First-principles data

RbNaSO4 [P31c]; r²SCAN; bandgap (r2SCAN, SOC not included) 5.38 eV
intermetallic LiNbFeSn [F4̄3m, cubic]; r²SCAN; bandgap (r2SCAN, SOC not included) 0.82 eV
KMgVO₄ (potassium magnesium vanadium oxide) [R3̄, rhombohedral]; r²SCAN; bandgap (r2SCAN, SOC not included) 4.18 eV
TlAcTa₂O₇ (thallium actinium tantalum oxide) [P4/mmm, tetragonal]; r²SCAN; bandgap (r2SCAN, SOC not included) 2.87 eV
CsNa(SH)₂ [I4/m, tetragonal]; r²SCAN; bandgap (r2SCAN, SOC not included) 3.85 eV
intermetallic Na₂Li₂SrBi₂ [R3̄m, rhombohedral]; r²SCAN; bandgap (r2SCAN, SOC not included) 0.91 eV
AgBSe2 [C2/c]; r²SCAN; bandgap (r2SCAN, SOC not included) 1.40 eV
BaCaS₂ (barium calcium sulfide) [P4/nmm, tetragonal]; r²SCAN; bandgap (r2SCAN, SOC not included) 2.50 eV
Ca₂CdSnCl₈ (calcium cadmium tin chloride) [P2/m, monoclinic]; r²SCAN; bandgap (r2SCAN, SOC not included) 3.62 eV
Cs₂KInI₄ (cesium potassium indium iodide) [P2/m, monoclinic]; r²SCAN; bandgap (r2SCAN, SOC not included) 3.13 eV
Cs₃PbIn₃Br₈ (cesium lead indium bromide) [R3̄m, rhombohedral]; r²SCAN; bandgap (r2SCAN, SOC not included) 2.76 eV
Sr₂ZnTe₂F₂ [P4̄m2, tetragonal]; r²SCAN; bandgap (r2SCAN, SOC not included) 2.28 eV
U₂V₂O₁₁ (uranium vanadium oxide) [P2₁/c, monoclinic]; r²SCAN; bandgap (r2SCAN, SOC not included) 2.48 eV
PbNbVO₆ (lead niobium vanadium oxide) [P3, trigonal]; r²SCAN; bandgap (r2SCAN, SOC not included) 2.09 eV
BiInSe [Pnma]; r²SCAN; bandgap (r2SCAN, SOC not included) 0.86 eV
NaAg(NO₂)₂ [Fdd2, orthorhombic]; r²SCAN; bandgap (r2SCAN, SOC not included) 2.38 eV
Hg7InS6Cl5 [P-1]; r²SCAN; bandgap (r2SCAN, SOC not included) 1.89 eV; vs lab value: Hg7InS6Cl5 (triclinic): band gap = 2.54 eV
C₁₁H₁₄AuCl₄NOS [P1̄, triclinic]; r²SCAN; bandgap (r2SCAN, SOC not included) 1.88 eV
SrV₂O₆ (strontium vanadium oxide) [C222, orthorhombic]; r²SCAN; bandgap (r2SCAN, SOC not included) 3.19 eV
C₇H₅BF₂O₃ [P2₁/c, monoclinic]; r²SCAN; bandgap (r2SCAN, SOC not included) 2.59 eV
Tl₃TaSeS₃ [R3m, rhombohedral]; r²SCAN; bandgap (r2SCAN, SOC not included) 2.50 eV
MgHgSe₂ (magnesium mercury selenide) [Pna2₁, orthorhombic]; r²SCAN; bandgap (r2SCAN, SOC not included) 1.32 eV
Cs₄SiS₄ [P4₂/nmc, tetragonal]; r²SCAN; bandgap (r2SCAN, SOC not included) 3.14 eV
SrCaCdBiAs [Cmc21]; r²SCAN; bandgap (r2SCAN, SOC not included) 0.64 eV
K₃AgMgCl₆ (potassium silver magnesium chloride) [R3̄m, rhombohedral]; r²SCAN; bandgap (r2SCAN, SOC not included) 3.94 eV
Ca₅Si₂As₆ [Pbam, orthorhombic]; r²SCAN; bandgap (r2SCAN, SOC not included) 0.15 eV
ScAuGe (scandium gold germanide) [F4̄3m, cubic]; r²SCAN; bandgap (r2SCAN, SOC not included) 0.39 eV
BaSnF₄ (barium tin fluoride) [Cmcm, orthorhombic]; r²SCAN; bandgap (r2SCAN, SOC not included) 3.60 eV
Cs₄Zr₃Se₁₄ (cesium zirconium selenide) [C2/c, monoclinic]; r²SCAN; bandgap (r2SCAN, SOC not included) 1.75 eV
SrWON₂ [Pmc2₁, orthorhombic]; r²SCAN; bandgap (r2SCAN, SOC not included) 0.65 eV
cubic CsCaBr₃; r²SCAN; bandgap (r2SCAN, SOC not included) 5.29 eV
CsLiCdBr4 [P21/m]; r²SCAN; bandgap (r2SCAN, SOC not included) 3.55 eV